We ran RPBE//r2SCAN+rVV10 on the etch step (*Si)2(*SiH)SiH + HF(g) + NH3(g) → (*Si)2(*SiH)SiF + H2(g) + NH3(g) (HF replacing H, with NH3 as the proton's relay) on Si(100)-(2×1), with one H on each dimer atom (1.18 nm² cell) (remark: r2SCAN+rVV10 missed its lab check on barriers; a barrierless path may exist; a higher saddle may lie on the way; the saddle covers only a later part of the step; the saddle covers only part of the step) and found that its reverse barrier from the adsorbed products is 1.05 eV.